DFT results

Within PBEsol, SrCd2Sb2 (P-3m1) is found to have a formation enthalpy of -0.50 eV atom⁻¹.

beta-LiAg (Pm$\bar{3}$m) was studied in LAK, where its formation enthalpy equals -0.11 eV atom⁻¹.

Within PBE, trigonal strontium tin antimonide (SrSn$_{2}$Sb$_{2}$) (P$\bar{3}$m1) is found to have a formation enthalpy of -0.30 eV atom⁻¹.

hexagonal ruthenium vanadium nitride (RuVN$_{2}$) (P$\bar{6}$m2) was studied in MACE-MPA-0 (machine-learned potential), where its formation enthalpy equals -0.23 eV atom⁻¹.